Calculations on the barium rhodium gallium germanide BaRh2GaGe (space group I4mm) with r2SCAN yield a Ba-site V_zz of -16.5 ×10²¹ V/m², a quadrupole asymmetry parameter for barium of 0.00, a Ba NQCC (absolute value) of 94.3 MHz, a max. NQR freq. (Ba) of 47.1 MHz, a Rh-site V_zz of 2.42 ×10²¹ V/m² and a quadrupole asymmetry parameter for rhodium of 0.06.
Calculations on PbC4O4 (space group I41/amd) with r2SCAN yield a Pb-site V_zz of -7.66 ×10²¹ V/m², a quadrupole asymmetry parameter for lead of 0.00, an O-site V_zz of -11.0 ×10²¹ V/m², a quadrupole asymmetry parameter for oxygen of 0.80, an O NQCC (absolute value) of 6.82 MHz and a max. NQR freq. (O) of 1.86 MHz.
With r2SCAN, we obtain for N2OTi2 (space group P1) a stiffness coefficient c45 of -2.7 GPa, a stiffness coefficient c46 of -1.2 GPa and a stiffness coefficient c56 of 0.8 GPa.
Calculations on AsIn3Se6 (space group P-1) with r2SCAN+rVV10 yield a Se 4p electron count per atom (filled states) of 4.4 and an occupied Se 4p band centre relative to the VBM of -2.40 eV.